Calculations on C4 Cr1 Hf1 Ti2 (C2/m) with MACE-MPA-0 (machine-learned potential) yield a bulk modulus B0 of 255 GPa.
Calculations on Ni2 O4 Rb2 Zn1 (C2/c) with PBE+U yield an average volume per atom of 16 Å^3/atom.